Compound, Space group, Case, Method, Remark, Result
orthorhombic SbP5O14, Pnma, "O monovacancy, 8d: 0.12, 0.5, 0.68", DFT-HSE06, further charges may be stable, trap level E_t − E_v (+2/0) 3.07 eV; trap depth E_c − E_t (+2/0) 3.25 eV; trap level E_t − E_v (0/-2) 3.95 eV; trap depth E_c − E_t (0/-2) 2.38 eV
Bi4Ti3O12, Aea2, "O vacancy, site 8b at 0.06 0.18 0.44", DD-RSH-CAM, "further charges may be stable; By its imaginary polar vibration the perfect crystal would distort at 0 K, and these numbers are for the undistorted form", trap level E_t − E_v (+2/0) 3.35 eV; trap depth E_c − E_t (+2/0) 1.05 eV